With r²SCAN, we obtain for Cr2Pd4Pt3 (space group C2/m) a magnitude of the spin contribution to the chromium magnetic moment in the presence of SOC of 3.20 Bohr magnetons.

Calculations on Na3NpTi2S6 (space group C2/m) with r²SCAN yield a magnitude of the spin contribution to the neptunium magnetic moment in the presence of SOC of 3.22 Bohr magnetons, a magnitude of the spin contribution to the titanium magnetic moment in the presence of SOC of 0.92 Bohr magnetons and a total ms (with SOC) of 5.87 μB per formula unit.